With r2SCAN+rVV10, we obtain for the etch step HCl(g) → Cl (on 1 Ga) + H (on 1 O) (HCl splitting its H-Cl bond, starting over Ga and O) on fluorinated β-Ga2O3(010), with 2.9 terminal F and 8.7 bridging F per nm² (1.37 nm² cell) (remark: not checked against measurements; the surface is metastable, as it has a lower form) an activation barrier (from the adsorbed state) of 0.48 eV, a transition-state energy (relative to the separated reactants) of -0.27 eV and a reverse barrier of 0.48 eV. Calculations on the reaction O-H* + ZrCp(NMe2)3 → O-Zr(C5H5)(NMe2)2* + HNMe2 (first ligand exchange) on hydroxylated wz-ZnO ((10-10)) with surface densities of 3.0 terminal OH, 3.0 bridging OH and 3.0 H₂O per nm² (surface cell area 1.34 nm²) with r2SCAN+rVV10 (remark: this method missed its lab check on barriers; a higher saddle may lie on the way; the saddle covers only a later part of the step; the saddle may be that of another motion) yield an activation barrier (from the start of the path) of 0.40 eV, a transition-state energy (relative to the separated reactants) of -1.16 eV and an overall barrier (largest rise from any state to a later one, desorption included) of 0.40 eV. With r2SCAN+rVV10, we obtain for the reaction O-H* + SnH4 → O-SnH3* + H2 (first ligand exchange) on hydroxylated rutile SnO₂(110) with terminal OH at 4.7 nm⁻² and bridging OH at 4.7 nm⁻² (surface cell area 1.29 nm²) (remark: this method missed its lab check on barriers; sensitive to the slab's thickness) an activation barrier (from the adsorbed state) of 0.96 eV, a transition-state energy (relative to the separated reactants) of 0.66 eV, a reverse barrier (from the adsorbed products) of 0.93 eV and an overall barrier (largest rise from any state to a later one, desorption included) of 0.96 eV. With r2SCAN+rVV10, we obtain for the etch step *RuO + *F → RuOF(g) (the Ru is an adatom, and takes F from the terrace) on Ru(10-10) with a terrace F density of 1.1 per nm² (surface unit cell of 0.92 nm²) (remark: not checked against measurements; its electronic state is in doubt; r2SCAN+rVV10's magnetism here may be an artefact) an activation barrier of 0.34 eV. With RPBE//r2SCAN+rVV10, we obtain for the etch step *Cu + *OH + HCl(g) → *Cu-Cl + H2O(g) (HCl turning OH into H2O; once the site has reacted with 1 HCl) on clean Cu₂O(111) (1.24 nm² supercell) (remark: not checked against measurements; a barrierless path may exist; a higher saddle may lie on the way; other bonds change too; the saddle covers only a later part of the step; the surface is metastable, as it has a lower form) an activation barrier (from the adsorbed state) of -0.01 eV, a transition-state energy (relative to the separated reactants) of -0.01 eV and an overall barrier (largest rise from any state to a later one, desorption included) of 0.01 eV. With HSE06-D3(BJ)//r2SCAN+rVV10, we obtain for the etch step (*N)2SiF2 + ClF3(g) → (*N)SiF3 + *N(ClF2) (ClF3 breaking the Si-N back bond; once the site has reacted with 1 HF) on amorphous Si3N4 with 4.3 F and 4.3 NH per nm² (at the Si that starts bonded to F at 1.58, F at 1.58, N at 1.72 and N at 1.74 Å, whose 1.72 Å bond breaks, 1.16 nm² cell) (remark: r2SCAN+rVV10 missed its lab check on barriers; a lower path may exist; its edge-sharing tetrahedra may be unusually reactive; its electronic state is in doubt; one patch of a glass that a learned potential made; one site of one small amorphous model; the surface is metastable, as it has a lower form) an activation barrier (from the adsorbed state) of 1.39 eV, a transition-state energy (relative to the separated reactants) of 0.99 eV, a reverse barrier of 3.01 eV and an overall barrier (largest rise from any state to a later one) of 1.39 eV. With r2SCAN+rVV10, we obtain for the reaction SH* → S* + H* (decomposition of an adsorbed fragment; the group's H moves to a surface Ge atom that is bonded to its site, and its S atom bonds to a surface Ge atom that is two bonds from its site) at neighbouring atoms of two dimers in one row (Ge-SH and Ge-H) on otherwise unpassivated Ge(001)-(2×1) (surface cell area 2.56 nm²) (remark: this method missed its lab check on barriers; a state with two lone dangling bonds may have a lower, spin-polarized form) an activation barrier of 1.14 eV and a reverse barrier of 0.85 eV. Calculations on the etch step (*O)3SiF + HF(g) → (*O)2SiF2 + *OH (HF breaking the Si-O back bond) on amorphous SiO2 with 4.1 OH per nm² (at a site where one Si atom starts bonded to F at 1.59, O at 1.60, O at 1.63, O at 1.63 Å, 1.45 nm² cell) with HSE06-D3(BJ)//r2SCAN+rVV10 (remark: r2SCAN+rVV10 missed its lab check on barriers; one patch of a glass that a learned potential made; one site of one small amorphous model; the reference surface relaxed to a lower form; the surface is metastable, as it has a lower form) yield an activation barrier (from the adsorbed state) of 1.31 eV.